Simulation summary

With transition-state theory on rev-vdW-DF2//r2SCAN+rVV10, we obtain for the reaction O-H* + Mo(NMe2)4 → O-Mo(NMe2)3* + HNMe2 (Mo(NMe2)4 = tetrakis(dimethylamido)molybdenum) on disordered RuO2 layer on Ru(0001), with 3.8 OH per nm² (a model of ruthenium's native oxide) (1.57 nm² cell, gas at 10 Pa) (remark: this method missed its lab check on sticking probabilities; a lower path may exist; includes a change of the surface's moments; includes a rearrangement of the surface; its electronic state is in doubt; one patch of a glass that a learned potential made) a log10 of the net rate per site in s⁻¹, ignoring competing reactions (150 °C) of 4.2, a log10 of the net rate per site in s⁻¹, ignoring competing reactions (250 °C) of 4.1, a log10 of the net rate per site in s⁻¹, ignoring competing reactions (350 °C) of 4.1 and a log10 of the net rate per site in s⁻¹, ignoring competing reactions (450 °C) of 4.1. With transition-state theory on r2SCAN+rVV10, we obtain for the reaction MoO2Cl2 → MoO2Cl* + Cl* at a full inhibitor layer of aniline (bound by aniline + OH* → C6H6N* + H2O; 3.6 per nm²), less one molecule per cell, on w-CoO(0001) with a bridging OH density of 5.7 × 10¹⁴ cm⁻² (Co native oxide model) (1.40 nm² supercell, gas pressure 10 Pa) (remark: not checked against measurements; from a constrained structure, not a true saddle; the constraint may raise the top; with estimated vibrations) a Arrhenius activation energy of the reaction from the adsorbed state (400 °C) of 0.13 eV, a log10 of the prefactor of the reaction from the adsorbed state in s⁻¹ (400 °C) of 13.2, a log10 of the rate constant of the reaction from the adsorbed state in s⁻¹ (400 °C) of 12.3 and a log10 of the reaction probability per collision (400 °C) of 0.0. Calculations on the reaction Ru(tmm)(CO)3 → C7H5O3Ru* + H* (by C-H scission; Ru(tmm)(CO)3 = tricarbonyl(trimethylenemethane)ruthenium) at a full inhibitor layer of butylsilane (bound by SiH3(nBu) → SiC4H10* + H2; 6.3 per nm²) on Ru(0001) (clean surface) (1.57 nm² supercell, gas pressure 10 Pa) with transition-state theory on optB88-vdW//r2SCAN+rVV10 (remark: not checked against measurements; a surface atom is drawn up, over an unknown barrier; from a constrained structure, not a true saddle; the reference layer relaxed to a lower form; with estimated vibrations) yield a log10 of the rate constant of the reaction from the adsorbed state in s⁻¹ (250 °C) of -66.6. With r2SCAN+rVV10, we obtain for the reaction MoCl5 → MoCl4* + Cl* at a full inhibitor layer of butanethiol (bound by BuSH + F* → C4H9S* + HF; 4.2 per nm²), less one molecule per cell, on amorphous HfO2 with 6.7 F per nm² (1.19 nm² cell) (remark: not checked against measurements; one patch of a glass that a learned potential made; the slab has a lower form) a transition-state energy (relative to the separated reactants) of 0.13 eV, an activation barrier (from the adsorbed state) of 1.23 eV and a shift of the transition-state energy by the inhibitor (inhibited less uninhibited surface, each at its best site) of 1.85 eV.